Simulation summary

4H-SiC grown at T = 1400 °C with anion share 1 and doped with Al to 10^18 cm^-3 by r2SCAN -> log10 of the free hole concentration p in cm⁻³ 17.45, supersaturation (μ − μ_sat) -1.10 eV
crystal of GaSb grown at anion share 0.6 and a temperature of 700 °C, with magnesium doping of 10^16.2 per cm³ by r2SCAN -> log10 of the free hole concentration p in cm⁻³ 18.42, acceptor depth 0.0102 eV, log10(compensating charge concentration [cm^-3]) 13, supersaturation (μ − μ_sat) -0.926 eV